Simulation summary

r2SCAN gives BaCa2(AsO4)2 (space group R-3) a net magnetization of 0.00 μ_B/atom.